Simulation summary

crystal & system & functional & result \\
\hline
wurtzite ZnO with Mg on 66.7% of the cation sites & (0001) film at -1% biaxial strain, one quasi-random Mg32Zn16O48 cell & r2SCAN+rVV10 & density 3.857 g/cm³; effective polar phonon frequency (perpendicular to c) 492 cm-1; effective polar phonon frequency (along c) 447 cm-1 \\
monoclinic (P21/c) ZrO2 with Gd on 3.12% of the cation sites, Ga on 3.12% of the cation sites and compensating vacancies on 1.56% of the O sites & stress-free, one quasi-random Zr30GdGaO63 cell & r2SCAN+rVV10 & density 5.861 g/cm³; effective polar phonon frequency 341 cm-1 \\